Crystal & Symmetry & System & Functional & Remark & Result \\
\hline
NiAuIn & #216 & - & PET-OMat-S (machine-learned potential) & - & V/N 18.7 Å³/atom \\
La₃As₂Te & #71 & - & r2SCAN meta-GGA & - & formation energy from the elements -1.88 eV/atom \\
Hf2S & P63/mmc & +1.2% uniaxial strain along [11-20] & r2SCAN meta-GGA & doubtful & electronic density of states near the Fermi level (within about 0.2 eV) 0.406 states/eV per atom \\
VB2 & R-3m & - & GGA-PBEsol & without LO-TO splitting & highest Γ-point phonon frequency 1007 cm-1 \\
Ta2Nb2AsBi3 & Pmm2 & - & GGA-PBEsol & - & Debye characteristic temperature from elastic data 259.2 K \\
Cs₂NaInBr₅Cl & #107 & - & DFT-LDA & - & formation energy from the elements -1.78 eV/atom \\
CuHg₂InSe₄ & #82 & - & SevenNet-l3i5 (machine-learned potential) & - & bulk modulus B 48 GPa \\
double perovskite LiLa₂NbO₆ & - & (001)-plane biaxial strain: -0.5% & r2SCAN meta-GGA & - & V/N 12.8 Å³/atom \\